{"formula": "Li2TlPS4", "sg": "I-42m, No. 121", "xc": "DFT-r2SCAN", "hole mass (in the ab plane) [m_e]": 0.45, "hole mass (along c) [m_e]": 1.7}
{"formula": "La4IrPtAu2", "sg": "P2/m, No. 10", "xc": "DFT-r2SCAN", "formation energy [eV/atom]": -0.96}